formula & symmetry & theory & atomic volume [Å3/atom] \\
\hline
MgZn5CdO7 & Cm & PBEsol & 12.3 \\